When a Ga atom (bonded to 5 O; to 4 O without the defect; 2.63 Å from the defect) at interstitial H (charge -1; as a hydroxyl; nearest metals Ga at 2.6 Å, Ga at 2.6 Å, Zn at 3.1 Å, Zn at 3.1 Å and Zn at 3.2 Å) in melt-quenched amorphous InGaZnO4 (quench rate 3 K/ps) is calculated with r²SCAN (remark: such values missed their lab check; a learned potential made the glass; metals trap two of the electrons, and in HSE06 such forms are almost never as stable as charge +1; includes a lasting rearrangement of the glass), the C_Q(⁷¹Ga) is 22.9 MHz and the asymmetry parameter η of the electric field gradient tensor is 0.66.